## GaAl₃InP₃As₂ [No. 8]
GFN1-xTB (tight binding) results
energy of mixing from InAl4P3As2 and InGa4P3As2 in the Imm2 structure: -19.80 meV/atom